- SiMe3Cl adsorbed on a free monolayer of MoS2, with one top S in 16 missing, coverage 0.72 per nm², intact: r2SCAN+rVV10 shortest nonbonded distance from H of the adsorbed species to S of the substrate surface 2.99 angstrom, maximum adsorption-induced Si–Cl bond length change 0.010 angstrom
- EtOH adsorbed on a free monolayer of WS2, coverage 0.72 per nm², intact: r2SCAN+rVV10 shortest nonbonded distance from H of the adsorbed species to S of the substrate surface 2.94 angstrom